Calculated properties

crystal & symmetry & theory & remark & result \\
\hline
alpha-iron(II) molybdate & C2/m, monoclinic & r²SCAN+U & - & volume 12.9 Å³ per atom \\
cubic perovskite RbYbF$_3$ & - & DFT (PBE) & - & volume 19.7 Å³ per atom \\
KW(PO4)2 & C2/m & r2SCAN meta-GGA & - & ΔE$_f$ -2.33 eV atom⁻¹ \\
rubidium beryllium phosphate & F$\bar{4}$3m, cubic & r2SCAN meta-GGA & - & ρ$_{calc}$ 3.27 g cm⁻³; E$_{hull}$ (compound itself excluded from the hull) 39 meV/atom; E$_{coh}$ per atom 5.40 eV atom⁻¹ \\
Cs2MnCrS4 & C2 & r2SCAN meta-GGA & - & largest atom-resolved magnetic moment 3.98 μB; magnetization 0.32 T \\
CsRbCr$_2$Br$_6$ & P2$_1$, monoclinic & r²SCAN+rVV10 & - & net magnetization 0.00 μ_B/atom \\
NiPt$_2$Zn & P4/mmm, tetragonal & r2SCAN meta-GGA & - & largest atom-resolved magnetic moment 0.89 μB; magnetization 0.26 T; Fermi-level spin polarization magnitude 37 % \\
HgHfN2 & R-3m & r²SCAN+rVV10 & - & volume 14.8 Å³ per atom \\
BaMg2(PO4)2 & R-3 & r2SCAN meta-GGA & - & net magnetization 0.00 μ_B/atom \\
NaNiInF6 & P-31c & r²SCAN+U & the magnetic order is undecided & largest atom-resolved magnetic moment 1.75 μB; magnetization 0.19 T; E(lowest non-FM order) − E(FM) 0.0 meV per magnetic atom \\
TlF2 & P21/c & r²SCAN+rVV10 & - & net magnetization 0.00 μ_B/atom \\
MnSO3·H2O & C2 & r²SCAN+U & - & ρ$_{calc}$ 2.77 g cm⁻³; E$_{hull}$ (compound itself excluded from the hull) 76 meV/atom \\
WMoO6 & P-1 & r²SCAN+U & - & ρ$_{calc}$ 5.84 g cm⁻³; E$_{hull}$ (compound itself excluded from the hull) 7 meV/atom \\
Fe$_3$IrF$_{12}$ & R$\bar{3}$c, rhombohedral & r²SCAN+U & - & ΔE$_f$ -2.36 eV atom⁻¹ \\
Rb2CaBr4 & I4/mmm & r²SCAN+rVV10 & - & net magnetization 0.00 μ_B/atom \\
RbLi4Cl5 & I-4 & HSE06 hybrid DFT & - & ΔE$_f$ -1.95 eV atom⁻¹ \\